## MnAl (space group P4/mmm), Zr substituting for Mn, 1 in 16
GGA-PBEsol results
energy of substitution: 0.8 eV

## Mg3Zn2Sn (space group P4/mmm), (110) surface, 11.7 Å film
PET-MAD-S 1.6 (machine-learned potential) results
surface energy per unit area: 0.7 J m-2

## Sr₄Hf₃ZrO₁₂ (space group P-1), substitutional phosphorus on the oxygen site (site 6 of 6), 1 in 24
GGA-PBEsol results
net magnetic moment of the simulation cell (spin only): 1 μB
maximum atom-resolved spin moment: 0.437 μB

## Al₃In₂As₂Sb₃ (space group Cm)
r2SCAN meta-GGA results
electron band mass: 0.08 mₑ